## MgNi2O4 (space group I41/a), spins ferromagnetic
HSEsol results
largest local magnetic moment (spin contribution): 0.849 Bohr magnetons

## MgNdNi2P2 (space group P-3m1)
DFT (r2SCAN) results
remark: doubtful: it relaxed to a cell whose proportions differ from the given one's by over 8%
V/N: 16.1 Å^3/atom

## NbW₃ (space group Cmcm, No. 63)
PET-OMat-S (machine-learned potential) results
remark: without LO-TO splitting
highest-frequency Γ mode without LO–TO splitting: 258 cm⁻¹

## Ag₄Be₂SiGeTe₈ (space group Amm2, No. 38)
MS1 results
V/N: 28.1 Å^3/atom